Simulation summary

hexagonal aluminium nitride (AlN) (P6₃mc, hexagonal), Li_i at the mixed-type threading dislocation (b = a+c), Burgers vector 1/3⟨11-23⟩, line along [0001], glide plane (1-100), lowest core structure found, one defect per 10.0 Å of line; r2SCAN (remark: this method missed its lab check in Si; the core shifts or is rebuilt, so it depends on the defects' spacing; may not be converged with the cell's size); dislocation binding energy for a Fermi level 0.9 eV above the valence band maximum, positive if attractive: 1.29 eV; dislocation binding energy for a Fermi level 3.58 eV above the valence band maximum, positive if attractive: 4.17 eV
amorphous oxide of In and Zn in the atomic ratio 1:1, In atom (neighbours O at 2.06, 2.11, 2.14, 2.26 and 2.38 Å; nearest metal In at 3.37 Å; 3.55 Å from the defect) at an O vacancy (charge +2; the missing O was bonded to 4 In; nearest metals In at 2.3 Å, In at 2.5 Å, In at 2.7 Å, In at 2.8 Å and Zn at 3.1 Å); LAK ΔSCF on r2SCAN geometries (remark: not checked against measurements; a learned potential made the glass; includes a lasting rearrangement of the glass; without the cell's charged background, about 0.2 eV higher per unit of positive charge); In 3d core-level shift (CLS) from the mean In binding energy in the pristine film: 0.50 eV
Zn4SeS3 (P-43m), interstitial Pt, an ordered alloy, with the pure elements as reservoirs; rev-vdW-DF2 with HSE06 band edges (remark: a lower state may be missing; not checked against measurements); defect formation enthalpy with the Fermi energy at midgap: 2.45 eV; q minimizing the formation energy E_f(q) at EF = Eg/2 above the VBM: 0.00 e
tetragonal (P42/nmc) HfO2 with Y on 12.5% of the cation sites and compensating vacancies on 3.12% of the O sites, clamped to the polar phase's (001) plane at +2% biaxial strain, in its own lowest orientation, one quasi-random Hf28Y4O62 cell; r2SCAN (remark: the same calculation in r2SCAN+rVV10 missed its lab check; the tetragonal cell is distorted, and is tetragonal only on average); ⟨ε^S⟩, static relative permittivity: 23.0; ε⊥ at constant strain (4-fold axis in-plane): 24.4; lowest principal clamped static permittivity ε^S: 18.3; intermediate principal low-frequency dielectric constant at constant strain, ionic plus electronic: 23.9; largest eigenvalue of the static dielectric tensor at fixed strain: 26.7
the gas-phase ligand exchange WHF5 + AlH3 → WH2F4 + AlH2F; PBE0-D3(BJ)//ωB97X-D3(BJ) (remark: not checked against measurements; one step's saddle wasn't found in DFT); 298 K enthalpy of the transition structure for elementary step 2 of 2 on the singlet PES relative to infinitely separated reactants: -151.0 kJ mol⁻¹
Mg replacing Ga near the interface of Si₃N₄ on the polar GaN surfaces, 5.9 Å into the GaN from interface 1, the Ga face, (0001), of GaN against Si3N4; r2SCAN (remark: one site in one model; shallow levels aren't counted); stable charge state across the GaN band gap: -1 e
the first transition state in the aqueous cleavage of the Si-N bond of Si(OSiH3)(NH2)2-NHSiH3 (a cluster model of silicon oxynitride) by water (helped by NH3), 3 further explicit waters, etchant at 1 mol/L, associative path; at this point: Si-O forms; B3LYP-D4/C-PCM; d(Si–N) for the bond to the leaving group: 1.723 Å; abs(ν_imag): 94 1/cm; Si-O distance (forming bond): 2.388 Å; forming bond–leaving group bond angle: 82 °
clean Ge(100)-p(2×2) with buckled dimers, band of the symmetric C-H stretch of CH2 bonded to C and N (the higher in wavenumber of 2 such; 2 modes per cell) at the reacting site after the step Hf(NEtMe)4 → Hf(NEtMe)3* + NEtMe*, 1.3 nm² cell; PBEsol (remark: not checked against measurements; another conformer than in r2SCAN+rVV10; the product may have lower forms); infrared intensity per cell for polarization perpendicular to the surface: 22 km/mol
a-In–Ga–Zn–O with cation ratio In:Ga:Zn = 1:4:1, O atom (bonded to 1 In and 2 Ga at 1.84 to 2.08 Å) (the higher in coupling of 2 such), defect-free, quenched sample 6; HSE06 on r2SCAN geometries (remark: such values missed their lab check; a learned potential made the glass); ¹⁷O NMR quadrupolar coupling parameter C_Q: 6.74 MHz
Si diffusion along the Σ9 (114)[1-10] symmetric tilt grain boundary in bcc Mo; r2SCAN (remark: this method missed its lab check; may depend on the cell's width); activation energy in the easiest direction minus the bulk value: -2.04 eV; Ea,gb(min) − Ea,bulk + ΔE_seg: -3.36 eV
3C-carborundum, silicon-site molybdenum (MoSi), net spin 0 μB at charge +2 and 1 μB at charge +1; DD-r2SCAN (remark: such barriers missed their lab check, and real ones can be far lower); Marcus activation energy for electron capture by the defect in charge state +2: 1.78 eV; ΔEb for hole capture, q = +1 (classical, from potential energy curves along the configuration coordinate): 0.12 eV; Marcus-theory energy barrier to hole capture, initial charge +1: 0.11 eV
complex formation in water (C₂H₅NO₂ + [TiO(C₂H₄NO₂)(OH)₃(H₂O)]²⁻ → [TiO(C₂H₄NO₂)₂(OH)₂]²⁻ + 2 H₂O), ligand, in any protonation state: glycinate; r2SCAN-D4/SMD//B3LYP-D4 with 12 explicit outer waters (remark: not checked against measurements, and ωB97M-V/SMD's mean absolute error on binding constants is 2.5 log units); common logarithm of the reaction equilibrium constant at 25 °C: 4.5